Calculated properties

crystal	space group	method	computed E_gap [eV]
Sn6Se4S	C2, no. 5	DFT-HSE06	0.00